Computed values

amorphous SiO$_{2}$ with 4.1 OH/nm², reaction PH2(tBu) → C4H10P* + H* (by P-H scission, with the H going to the surface's O, opening one of the surface's Si-O bonds; PH2(tBu) = (tert-butyl)phosphine), 1.45 nm² surface unit cell by r²SCAN+rVV10 (remark: one patch of a glass that a learned potential made; the slab has a lower form) => length of the new H-O bond in the product 0.98 Å, length of the new P-Si bond in the product 2.24 Å
hydroxylated monoclinic ZrO$_{2}$($\bar{1}$11) with 4.5 bridging OH nm⁻², reaction Hacac → acac* + H* (by O-H scission; Hacac = acetylacetone (enol)), 1.33 nm² surface unit cell by r²SCAN+rVV10 => length of the new H-O bond in the product 0.98 Å, length of the new O-Zr bond in the product 2.23 Å